In₇Mg (space group Fm3̄m) by r2SCAN (remark: metallic, and in good metals electrons carry most of the heat) => electron thermal conductivity k_e at 300 K (WF law) 57 W m-1 K-1, Pugh's ductility index (B/G) 5.95, speed of longitudinal sound waves 2.81 km s⁻¹, transverse sound velocity 1.04 km s⁻¹, mean sound velocity v_m 1.18 km s⁻¹, Debye temperature 120 K, minimum phonon thermal conductivity 0.32 W m-1 K-1
AgAuScY (space group P4mm) by r2SCAN (remark: metallic, and in good metals electrons carry most of the heat) => electron thermal conductivity k_e at 300 K (WF law) 25 W m-1 K-1, Pugh's ductility index (B/G) 2.76, speed of longitudinal sound waves 3.98 km s⁻¹, transverse sound velocity 1.97 km s⁻¹, mean sound velocity v_m 2.21 km s⁻¹, Debye temperature 237 K, minimum phonon thermal conductivity 0.57 W m-1 K-1